{"compound": "InAl₅N₄As₂", "space_group": "R3", "method": "HSE12", "calculated E_g [eV]": 1.7}
{"compound": "ordered Na₀.₅Li₀.₅S", "space_group": "P6̄m2", "method": "HSE06", "volume per atom [Å³/atom]": 20}